Compound	Symmetry	Case	Theory	Result
FeWO3N	P-1	-	r2SCAN+U	G-modulus 92 GPa; E 240 GPa
AgAlSi2As4	I-4	temperature: 600, bands: hse06, doping: 19	r2SCAN's bands fitted to HSE06's (with spin-orbit coupling)	HSE06+SOC band gap of the bands used (negative for band overlap) 1.36 eV
orthorhombic MoWScB6	Pbam, no. 55	-	r²SCAN	volume 9.4 Å³/atom
orthorhombic SnZnNaAs(110) slab	P212121, no. 19	-	r²SCAN	ionization energy 3.62 eV